We ran PET-OMat-S (machine-learned potential) on a Va_Cs^{0} center (next to 4 As, 4 Ca, 4 Cs and 2 P) in Ca2Cs2PAs (P4mm, #99) (pure-element reservoirs, 48-atom supercell) and found that its ΔE_f is 0.92 eV.
We ran LDA on a Va_Al^{0} center (site 2 of 3) in Al6GaYN8 (P-42m, #111) (pure-element reservoirs, 32-atom supercell) (remark: doubtful: it includes the strain energy of another functional's geometry) and found that its ΔE_f is 8.95 eV.
When a N_i^{0} center in GaIn3La3 (P-1, #2) (pure-element reservoirs, 28-atom supercell) is calculated with HSE06 (remark: doubtful: it includes the strain energy of another functional's geometry), the ΔE_f is -1.42 eV.
We ran PBEsol on a Ga_Ti^{0} center (next to 3 As, 3 Ga and 2 Ti) in Ga3Ti10As3 (P-62m, #189) (pure-element reservoirs, 48-atom supercell) and found that its ΔE_f is 1.57 eV.
We ran PBEsol on a neutral Cu vacancy (6-fold site) in LaCu7O12 (Im-3) (40-atom cell, from the pure elements) and found that its ΔE_f is 3.67 eV.
We ran N12 on a H_i^{0} center in Cu2Pd9Co (P4/mmm, #123) (pure-element reservoirs, 48-atom supercell) (remark: not the ground state; doubtful: it includes the strain energy of another functional's geometry) and found that its ΔE_f is -0.11 eV.
We ran HSE06 on a W_Y^{0} center in WYN3 (R3c, #161) (pure-element reservoirs, 40-atom supercell) (remark: doubtful: it includes the strain energy of another functional's geometry) and found that its ΔE_f is 6.71 eV.
When a neutral P-on-Cu antisite in Zr4CuP (P4/mcc) (24-atom cell, from the pure elements) is calculated with optB88-vdW (remark: doubtful: it includes the strain energy of another functional's geometry), the ΔE_f is -3.21 eV.
We ran r2SCAN on a Li_i^{0} center in AgNCO (R3m, #160) (pure-element reservoirs, 32-atom supercell) (remark: doubtful: the cell's symmetry or starting geometry may have kept it from a lower structure) and found that its ΔE_f is -0.85 eV.
When a Ca_Al^{0} center in Al2Zn2Ca (I4/mmm, #139) (pure-element reservoirs, 25-atom supercell) is calculated with LDA (remark: doubtful: it includes the strain energy of another functional's geometry), the ΔE_f is 1.08 eV.
When a neutral Ca vacancy in Ca4Au3Sb (I4/mmm) (32-atom cell, from the pure elements) is calculated with rev-vdW-DF2 (remark: doubtful: it includes the strain energy of another functional's geometry), the ΔE_f is 2.24 eV.
We ran PBEsol on a Ni_Si^{0} center in Ni4Ca3Si4 (I-43m, #217) (pure-element reservoirs, 33-atom supercell) and found that its ΔE_f is 1.90 eV.